Simulation summary

| formula | system | functional | spread of the onset of absorption between polarisations [eV] | absorption coefficient at 589 nm [per μm] | electronic permittivity by independent particles | Abbe number | observed |
|---|---|---|---|---|---|---|---|
| MgO | gap: G0W0, wavelength: 589, thickness: 500 | r2SCAN with independent particles and G0W0's gap | 0.00 | 0.00 | 2.65 | 90.9 | electronic permittivity 3.01 (single crystal, two-oscillator Lorentz fit, IR reflectance dispersion analysis) |